DFT results

| Crystal | Symmetry | Case | Method | Remark | Result |
|---|---|---|---|---|---|
| Ti₂Ga₃N₅ | Imm2 | - | GGA-PBEsol | - | mean atomic volume 12 Å³ per atom |
| InGa3P3As | Amm2 | +0.5% uniaxial strain along [001] | GGA-PBEsol | - | strain-induced change in total energy 0.138 meV atom⁻¹; uniaxial stress σ (positive in tension) 0.404 GPa |
| ilmenite-type MnSnO3 | R-3 | - | HSE06 | not the ground state | highest spin moment of any atom 4.409 μ_B |
| Hf4S5Te3 | P3m1 | on the lattice of Ti4S5Te3 | HSE06 | - | density of electronic states g(E) within roughly 0.4 eV on either side of the Fermi level 0.217 states/eV per atom |
| Li4CaSb2 | R-3m | - | MS-PBEl | - | m_h* (harmonic average over directions) 0.294 m_e |
| TaNiGa | F4̄3m | +1% isotropic strain within the (001) plane | PET-OMat-S (machine-learned potential) | - | strain-induced change in total energy 2.879 meV atom⁻¹; half-trace of the in-plane stress tensor (compression negative) 2.892 GPa |
| Sb2S2Se | R3m | - | r2SCAN+D3(BJ) | - | m_h* (harmonic average over directions) 0.576 m_e |
| α-BeSO₄ | - | at 1.5 GPa | GW (G₀W₀@PBEsol) | - | computed band gap E_g 10.4 eV |
| Ca₂RhN₂ | I4/mmm | - | HSE06 | - | density of electronic states g(E) within roughly 0.2 eV on either side of the Fermi level 0.516 states/eV per atom |
| Ti3VSi4 | Pmmm | - | PET-OMat-S (machine-learned potential) | without LO-TO splitting | highest-frequency Γ mode without LO–TO splitting 398 1/cm |
| V6GeSn | Pm-3 | - | PBEsol+DMFT | - | largest persistent d-electron local moment in the paramagnet 0.329 μ_B; max. instantaneous d moment 1.909 μ_B; m*/m_band 1.345 |
| NiCuTe | F4̄3m | -1% isotropic strain within the (001) plane | PET-OMat-S (machine-learned potential) | without LO-TO splitting | highest-frequency Γ mode without LO–TO splitting 212 1/cm |
| α-NaN₃ | - | - | evGW@r2SCAN | - | computed smallest direct gap 8.925 eV |
| Ca2Ga3Al | Cm | - | r2SCAN+D3(BJ) | - | density of electronic states g(E) within roughly 0.2 eV on either side of the Fermi level 0.289 states/eV per atom |
| SrTlO₆I | P312 | - | LDA | doubtful | m_h* (harmonic average over directions) 5.235 m_e |
| GaAl₂P₃ | C222₁ | - | GGA-PBEsol | - | S-wave velocity of the polycrystalline material 4.036 km s⁻¹; elastic-constant Debye temperature T_D 489.6 K |
| AgSbS | Pmn2₁ | - | PET-OMat-S (machine-learned potential) | - | lowest zone-centre optic mode frequency (negative when imaginary) 32.09 1/cm |
| Mo₃SnS₇Se | P3m1 | - | vdW-DF-cx | - | formation energy -0.8 eV/atom |
| Cd₂HgZnTe₄ | P4̄m2 | - | r²SCAN | doubtful: two programs disagree under PBEsol | κ_l,avg (300 K) 1.544 W/(m·K); c-axis κ_lat at 300 K 1.146 W/(m·K); average lattice thermal conductivity of the isotopically pure crystal at 300 K 1.559 W/(m·K) |
| AuCu₆Ge | P6̄m2 | - | GGA-PBEsol | - | formation energy 0.0 eV/atom |
| TaNi₄ | I4/m | - | MACE-MPA-0 (machine-learned potential) | without LO-TO splitting | highest-frequency Γ mode without LO–TO splitting 209 1/cm |
| Pb₂Sn₂SSe₃ | Pmm2 | +1.5% strain applied along the [010] axis | BEEF-vdW | - | mean atomic volume 30 Å³ per atom |
| NaInGa₂S₄ | I4/m | - | GGA-PBEsol | - | mean atomic volume 23 Å³ per atom |
| Heusler Co2MnGa | Fm-3m | +3% uniaxial strain along [111] | HSE06 | doubtful | mean atomic volume 14 Å³ per atom |